Computed values

a vacuum-separated HfO2 (001) slab containing 6 cation planes and constructed from the non-centrosymmetric orthorhombic structure (space group Pca2_1) (polar along c, 1 O removed from each face per 26 Å² cell and 2 Cl added per O removed, polarity labels refer to the as-cut slab) was studied in one-shot HSE06 on r2SCAN+rVV10 orbitals and geometries (remark: not checked against measurements; the film left that phase as it relaxed, and what it became depends on the search; rough, as the bare film leaves this phase), where its energy change from the bare film (per O replaced by 2 Cl, taking up HCl and giving off H2O, negative if favorable) equals -0.532 eV. a vacuum-separated Hf0.5Zr0.5O2 (001) slab containing 4 cation planes and constructed from the non-centrosymmetric orthorhombic structure (space group Pca2_1) (polar along c, alternating Hf/Zr cation planes, 26 Å² surface cell with 2 H2O added per face, faces named after the polarization direction as cut) was studied in PBEsol on r2SCAN+rVV10 geometries (remark: the same calculation in r2SCAN+rVV10 missed its lab check; the film left that phase as it relaxed, and what it became depends on the search; rough, as the bare film leaves this phase), where its energy change from the bare film (per H2O taken up, negative if favorable) equals -1.390 eV. Within r2SCAN+rVV10, a vacuum-separated ZrO2 (111) slab containing 5 cation planes and constructed from the non-centrosymmetric orthorhombic structure (space group Pca2_1) (polar axis along c, 6 H2O adsorbed on each surface per 46 Å² cell) (remark: this method missed its lab check; includes the effect of the field from its faces' net charge) is found to have an energy change from the bare film (per H2O taken up, negative if favorable) of -1.089 eV.